Calculated properties

tetragonal KCuCl4 in I4/mcm, No. 140, temperature: 300, bands: hse06, doping: 19 by Boltzmann transport with scattering in proportion to the density of states (r2SCAN's bands fitted to HSE06's, with spin-orbit coupling) => Seebeck coefficient with 10¹⁹ electrons per cm³ at 300 K, with scattering in proportion to the density of states -370 μV/K, Seebeck coefficient with 10¹⁹ holes per cm³ at 300 K, with scattering in proportion to the density of states 464 μV/K